dissociation of TaF2Cl3⁻ into TaFCl3 and F⁻ in the gas phase
functional: ωB97M-V//ωB97X-D3(BJ)
remark: not checked against measurements
dissociation energy at 0 K: 4.62 eV

gas-phase dissociation SnCl4(SMe2)⁺ (in loosely held pieces) → SnCl4⁺ + Me2S
functional: ωB97M-V//ωB97X-D3(BJ)
remark: not checked against measurements
dissociation energy at 0 K: 3.07 eV

gas-phase dissociation GaBr3(py)⁻ → GaBr3⁻ + pyridine, py: pyridine
functional: ωB97M-V//ωB97X-D3(BJ)
remark: not checked against measurements
dissociation energy at 0 K: 0.75 eV

the gas-phase dissociation Rh(CO)2⁻ → Rh(CO)⁻ + CO
functional: ωB97M-V//ωB97X-D3(BJ)
remark: not checked against measurements; unsure, as CCSD(T) disagrees
dissociation energy at 0 K: 2.20 eV

gas-phase dissociation TaCpCl4⁻ → TaCpCl3⁻ + Cl
functional: ωB97M-V//ωB97X-D3(BJ)
remark: not checked against measurements; a ground state's spin is unsure
dissociation energy at 0 K: 4.22 eV

the gas-phase dissociation As(CF3)⁻ → As + CF3⁻
functional: ωB97M-V//ωB97X-D3(BJ)
remark: not checked against measurements
dissociation energy at 0 K: 2.34 eV

gas-phase dissociation ZnCpMe⁻ (rearranged) → ZnMe⁻ + Cp
functional: ωB97M-V//ωB97X-D3(BJ)
remark: not checked against measurements; the ion is at best metastable
dissociation energy at 0 K: 2.03 eV

gas-phase dissociation [(LiBr)2]⁺ → LiBr⁺ + LiBr
functional: ωB97M-V//ωB97X-D3(BJ)
remark: not checked against measurements
dissociation energy at 0 K: 2.07 eV

gas-phase dissociation HfCl3(NHtBu)⁺ → HfCl3 + NHtBu⁺ (rearranged)
functional: ωB97M-V//ωB97X-D3(BJ)
remark: not checked against measurements
dissociation energy at 0 K: 0.69 eV

bond cleavage in isolated BCl2(O2CH)⁻ giving BCl2 + O2CH⁻
functional: ωB97M-V//ωB97X-D3(BJ)
remark: not checked against measurements
dissociation energy at 0 K: 3.01 eV

dissociation of gas-phase CoClBr⁺ into CoCl⁺ and Br
functional: ωB97M-V//ωB97X-D3(BJ)
remark: not checked against measurements
dissociation energy at 0 K: 1.64 eV

dissociation of TiF(NH3)⁻ into Ti(NH3) and F⁻ in the gas phase
functional: ωB97M-V//ωB97X-D3(BJ)
remark: not checked against measurements
dissociation energy at 0 K: 3.21 eV

gas-phase dissociation Hf(NHMe)(OMe)3⁺ → Hf(NHMe)(OMe)2 + OCH3⁺ (rearranged)
functional: ωB97M-V//ωB97X-D3(BJ)
remark: not checked against measurements
dissociation energy at 0 K: 4.64 eV

the gas-phase dissociation Al(CH2SiMe3)Cl2⁻ → AlCl2⁻ + CH2SiMe3
functional: ωB97M-V//ωB97X-D3(BJ)
remark: not checked against measurements
dissociation energy at 0 K: 2.12 eV

the gas-phase dissociation SiCl3(OMe)⁺ → SiCl2(OMe)⁺ + Cl
functional: ωB97M-V//ωB97X-D3(BJ)
remark: not checked against measurements
dissociation energy at 0 K: 1.43 eV

gas-phase dissociation Si(NH2)(NMe2)2⁺ → Si(NMe2)2 + NH2⁺
functional: ωB97M-V//ωB97X-D3(BJ)
remark: not checked against measurements
dissociation energy at 0 K: 8.61 eV

cleavage of the free Ba(OH) cation into Ba⁺ and a neutral OH fragment
functional: ωB97M-V//ωB97X-D3(BJ)
remark: not checked against measurements
dissociation energy at 0 K: 5.25 eV

gas-phase dissociation Ir(SiH3)⁺ (rearranged) → Ir⁺ + SiH3
functional: ωB97M-V//ωB97X-D3(BJ)
remark: not checked against measurements; a ground state's spin is unsure
dissociation energy at 0 K: 4.81 eV

fragmentation of gas-phase As(OH)3⁺ to OH⁺ and neutral As(OH)2
functional: ωB97M-V//ωB97X-D3(BJ)
remark: not checked against measurements
dissociation energy at 0 K: 7.06 eV

gas-phase dissociation AlMe2(CH2Ph)⁻ → AlMe(CH2Ph)⁻ + CH3
functional: ωB97M-V//ωB97X-D3(BJ)
remark: not checked against measurements
dissociation energy at 0 K: 2.48 eV

the gas-phase dissociation SiCl(OMe)⁻ → Si(OMe) + Cl⁻
functional: ωB97M-V//ωB97X-D3(BJ)
remark: not checked against measurements
dissociation energy at 0 K: 1.49 eV

unimolecular decomposition RuOBr⁻ → O + RuBr⁻ in vacuum
functional: ωB97M-V//ωB97X-D3(BJ)
remark: not checked against measurements
dissociation energy at 0 K: 5.62 eV

gas-phase dissociation GeMe(OMe)⁺ → GeMe⁺ + OCH3
functional: ωB97M-V//ωB97X-D3(BJ)
remark: not checked against measurements
dissociation energy at 0 K: 2.46 eV

gas-phase dissociation Sn(OH)(dmap)⁺ → Sn(OH) + dmap⁺ (rearranged), dmap: 1-dimethylamino-2-propoxo
functional: ωB97M-V//ωB97X-D3(BJ)
remark: not checked against measurements
dissociation energy at 0 K: 1.11 eV